DFT results

orthorhombic C1 F1 La1 N2 in No. 63 by DFT-r2SCAN => ε$_{∞}$ 4.04, lowest optical phonon frequency ω$_{opt}$(Γ) 95 cm⁻¹, frequency of the highest optical mode at the Γ point (LO–TO splitting included) 2214 cm⁻¹
orthorhombic ordered Hf$_{0.5}$Zr$_{0.5}$O$_{2}$ in No. 65 by DFT-r2SCAN => ε$_{∞}$ 4.52, lowest optical phonon frequency ω$_{opt}$(Γ) 111 cm⁻¹, frequency of the highest optical mode at the Γ point (LO–TO splitting included) 790 cm⁻¹, mean infrared-active phonon frequency 240 cm⁻¹
triclinic ordered Hf$_{0.75}$Zr$_{0.25}$O$_{2}$ in No. 2 by DFT-HSE06 => ε$_{∞}$ 4.33, lowest optical phonon frequency ω$_{opt}$(Γ) 88 cm⁻¹, frequency of the highest optical mode at the Γ point (LO–TO splitting included) 811 cm⁻¹
orthorhombic Ca1 O4 Te1 in No. 60 by DFT-r2SCAN => ε$_{∞}$ 3.25, lowest optical phonon frequency ω$_{opt}$(Γ) 61 cm⁻¹, frequency of the highest optical mode at the Γ point (LO–TO splitting included) 809 cm⁻¹
monoclinic Ca1 O4 Y1 in No. 8 by HSE06, on the structure from r²SCAN => ε$_{∞}$ 3.20
triclinic Ca5 Ge3 O11 in No. 2 by DFT-r2SCAN => ε$_{∞}$ 3.16, lowest optical phonon frequency ω$_{opt}$(Γ) 31 cm⁻¹, frequency of the highest optical mode at the Γ point (LO–TO splitting included) 848 cm⁻¹
monoclinic Al2 O7 Si2 in No. 15 by DFT-r2SCAN => ε$_{∞}$ 2.71, lowest optical phonon frequency ω$_{opt}$(Γ) 130 cm⁻¹, frequency of the highest optical mode at the Γ point (LO–TO splitting included) 1182 cm⁻¹
hexagonal Al1 C1 O1 Sc1 in No. 186 by DFT-r2SCAN => ε$_{∞}$ 7.02, lowest optical phonon frequency ω$_{opt}$(Γ) 128 cm⁻¹, frequency of the highest optical mode at the Γ point (LO–TO splitting included) 829 cm⁻¹